Computed values

Within DFT-r2SCAN, monoclinic HAlTeO5 (C2/c) is found to have a volume of 11.5 Å³ per atom.

Cd3Hg2Se5 (R3m) was studied in DFT-r2SCAN, where its volume equals 29.1 Å³ per atom.

monoclinic W2Co3Pt4 (C2/m) was studied in DFT-r2SCAN (remark: doubtful), where its volume equals 13.8 Å³ per atom.

Within PET-OMAD-S (machine-learned potential), orthorhombic P4N6O (Pnnm) is found to have a volume of 13.2 Å³ per atom.

tetragonal CaNi2Ga2 (P4/nmm) was studied in WC, where its volume equals 16.3 Å³ per atom.

monoclinic As3PSe6 (Cm) was studied in PET-OMat-S+D3(BJ) (machine-learned potential), where its volume equals 22.8 Å³ per atom.

tetragonal Hf5Te4 (I4/m) was studied in r2SCAN+D3(BJ), where its volume equals 23.7 Å³ per atom.

Within DFT-r2SCAN, Zr6VGa2 (P-62m) (remark: doubtful: it relaxed to a cell whose proportions differ from the given one's by over 8%) is found to have a volume of 20.6 Å³ per atom.

Within DFT-PBEsol, Co2PdNi4 (R-3m) is found to have a volume of 11.1 Å³ per atom.

Within r2SCAN+D3(BJ), triclinic HgVO3 (P-1) is found to have a volume of 14.2 Å³ per atom.

Within DFT-r2SCAN, CaIrO4 (P21/c) is found to have a volume of 11.8 Å³ per atom.

Within DFT-PBEsol, monoclinic TaW3Si8 (C2/m) is found to have a volume of 13.7 Å³ per atom.

CdZnSe2 (Pmn21) was studied in PET-MAD-S 1.6 (machine-learned potential), where its volume equals 25.6 Å³ per atom.

KInP (P-1) was studied in DFT-PBEsol (remark: doubtful: it relaxed to a cell whose proportions differ from the given one's by over 8%), where its volume equals 28.4 Å³ per atom.

Within DFT-PBEsol, SrPdSb (P63/mmc) is found to have a volume of 26.5 Å³ per atom.

Within DFT-PBEsol, orthorhombic Cu2ZnTiS4 (Pmn21) is found to have a volume of 18.5 Å³ per atom.